Calculated properties

LaCrCl$_{2}$F$_{4}$ (space group I4/mmm, no. 139)
functional: GGA-PBEsol
remark: doubtful
effective mass of electrons: 0.87 m_0

Ga2GeS (space group I-42d)
functional: PBEsol+D3
effective mass of electrons: 0.06 m_0